Simulation summary

Formula & Case & Method & Remark & E$_{seg}$ vs. substitutional solute in bulk Ru (E$_{seg}$ < 0: segregation favored) [eV] \\
\hline
Ta at the Σ7 (0001) twist grain boundary in hcp Ru & most open Ru substitutional site, solute coverage 1/1.33 nm⁻² & DFT (r2SCAN) & this method missed its lab check & -0.27 \\